{"compound": "HfO2(001) (monoclinic, clean surface)", "system": "surface Hf atom (bonded to 6 O, and to N of the adsorbate; 1.1 Å below the adsorbate-free surface's top heavy atom) beside reacted SiMe3(NHSiMe3) (split into C3H10NSi (on Hf) and C3H9Si (on O)), coverage 0.95 per nm²", "method": "PBEsol ΔSCF on r2SCAN+rVV10 geometries", "remark": "its lab check passed, but had no case like this; the surface is metastable, as it has a lower form; other products may be lower; less sure for a transition metal in a compound", "Hf 4f7/2 relative binding energy (substrate line set to zero) [eV]": -0.19}